First-principles data

With LDA, we obtain for a (0001) film of Fe (about 10 Å thick, with Ru for the outermost Fe) an electron work function of 5.73 eV.